Computed values

CH3 on O/Ru(0001) at an O precoverage of 5.9 atoms/nm², A = 1.02 nm² | rev-vdW-DF2 | nearest surface Ru distance from adsorbate C 2.22 angstrom | longest C–H bond in the adsorbed species 1.14 angstrom
CH2CH2CH2CHCHCH ring adsorbed on Al/Ru-terminated RuAl(110) | rev-vdW-DF2 | nearest surface Ru distance from adsorbate C 2.12 angstrom | nearest surface Ru distance from adsorbate H 1.94 angstrom | length of the longest C-C bond within the adsorbed species 1.54 angstrom | length of the C–H bond in the adsorbed state 1.16 angstrom